Calculated properties

HSE06 predicts that tetragonal AlGaGdLuO6 in I41/a, tetragonal has an E_form of -3.12 eV/atom.
r2SCAN predicts that rhombohedral Ti2Mo2Mn intermetallic in R-3m, rhombohedral has a cell volume per atom of 15.1 Å^3/atom.
r²SCAN+rVV10 predicts that the (10-1) surface of monoclinic Li3InGa2O6 (lithium indium gallium oxide) in C2/m, monoclinic has a surface energy per unit area of 1.03 J m⁻².
r²SCAN+rVV10 predicts that V3O5 in Cmcm has an E_form of -2.69 eV/atom. In the lab, V3O5 (P2/c) shows a formation enthalpy of -1933 kJ/mol (298 K).
revTPSS predicts that Ti4GaGe in P-6m2 has a total magnetic moment per atom of 0.00 μB/atom.
r2SCAN predicts that orthorhombic YCo3Ga2 intermetallic in Cmmm, orthorhombic has a largest atomic magnetic moment of 1.53 μ_B, a magnetisation μ0M of 0.00 T, a magnitude of the spin polarisation of the Fermi-level density of states of 0.00 % and a FM stabilisation energy against the most favourable competing order of -16 meV per magnetic atom.
HSE06 gives tetragonal Cd4MnSe4Te in I-4, tetragonal a calculated electronic band gap of 1.48 eV.
r2SCAN predicts that monoclinic Pd7Al12 intermetallic in Cm, monoclinic has a D_calc of 5.69 g cm⁻³, a formation energy ΔEcp relative to the most competing phases of 38 meV/atom, a cohesive energy of 4.49 eV/atom and a density of states at the Fermi energy of 0.25 per eV per atom.
r2SCAN predicts that hexagonal CGe3Sr2Th3 (10-12) in P63/mcm, hexagonal has a surface energy per unit area of 0.93 J m⁻².
r2SCAN predicts that the (210) surface of monoclinic Ca7CuZn8O16 (calcium copper zinc oxide) in P21, monoclinic has a surface energy per unit area of 1.23 J m⁻².
r²SCANh predicts that triclinic Ca7GeO48Sr16TiW7 in P1, triclinic has an E_form of -3.01 eV/atom.
r²SCAN+U predicts that monoclinic CuH2O8S2 in P21/c, monoclinic has a cell volume per atom of 11.2 Å^3/atom.
r²SCAN+D4 predicts that hexagonal C6PrSi in P6/mmm, hexagonal (remark: 4f levels left out) has a calculated electronic band gap of 0.00 eV.
r2SCAN gives tetragonal PSiZr in P4/nmm, tetragonal an E_form of -0.87 eV/atom.
r2SCAN gives LiGeTaO5 in P21/c a shear modulus G of 58 GPa and a Young's modulus of 148 GPa.
r2SCAN gives tetragonal Mg15Hf16ZrN32 (magnesium hafnium zirconium nitride) in P-4m2, tetragonal a shear modulus G of 162 GPa and a Young's modulus of 387 GPa.
r²SCAN+U+rVV10 predicts that monoclinic BF5Ni (110) in C2/c, monoclinic has an ionization energy of 9.29 eV.
r2SCAN predicts that tetragonal CsSc3Ru2Sn intermetallic in I4/mmm, tetragonal has an E_form of -0.52 eV/atom.
r²SCAN+rVV10 gives the (11-20) surface of 4H-SiC in P63mc a semilocal EA of 3.54 eV and an ionisation potential from a semi-local functional of 6.11 eV. Experimentally, SiC (4H, P63mc) has an electron affinity of 3.8 eV (approximate value). Experimentally, SiC (phase not stated) has an ionisation energy of 6.46 eV (p-type; sum of electron affinity and band gap).
r2SCAN gives rhombohedral Sr6Ta5O18 (strontium tantalum oxide) in R-3, rhombohedral an E_form of -3.29 eV/atom.
r2SCAN gives orthorhombic CaCoRuSi2 (calcium cobalt ruthenium silicide) in Cmme, orthorhombic a shear modulus G of 75 GPa and a Young's modulus of 186 GPa.
HSE06 predicts that tetragonal YAgTe2 (yttrium silver telluride) in P-421m, tetragonal has a calculated min. direct gap of 1.49 eV and a calculated band gap including spin-orbit coupling of 1.38 eV.
r2SCAN gives the (111) surface of Pd2AuIn in P4/mmm a work function Φ of 4.74 eV.
r2SCAN predicts that the (10-10) surface of hexagonal YZrRe4 intermetallic in P63mc, hexagonal has a surface energy per unit area of 2.48 J m⁻².
r2SCAN predicts that Nd11As12Se11 in Pm (remark: 4f moments left out) has a total magnetic moment per atom of 0.00 μB/atom.
r2SCAN predicts that orthorhombic Lu2NiSn6 intermetallic in Cmmm, orthorhombic has an E_form of -0.39 eV/atom.
r2SCAN predicts that cubic Ti3Ir2SnO (titanium iridium tin oxide) in Fd-3m, cubic has an E_form of -1.31 eV/atom.
optB86b-vdW gives triclinic Bi5FHfN4O19 in P1, triclinic (remark: with spin-orbit coupling) a formation energy ΔEcp relative to the most competing phases of 41 meV/atom.
r2SCAN predicts that KAg3Zn2Cl8 in P-43m has a cell volume per atom of 24.2 Å^3/atom.
HSE06 predicts that monoclinic AsPS3 in P21/c, monoclinic has a calculated min. direct gap of 2.99 eV.
r2SCAN gives monoclinic Cs2CuNbTe4 (cesium copper niobium telluride) in C2, monoclinic a total magnetic moment per atom of 0.00 μB/atom.
r2SCAN gives rhombohedral H6Rb2SiZn in R-3m, rhombohedral an optical dielectric constant calculated with r2SCAN of 2.69.